DFT results

Q: What does DFT (r2SCAN) give for In3Fe3Si2 (P-1, #2)?
A: The modulus of rigidity is 42 GPa and the Young's modulus (Y) is 106 GPa.

Task: estimate the DFT (LDA) result for Al2TaHf3C2 (P3m1, #156).
Answer: magnetic moment per atom 0.00 μB per atom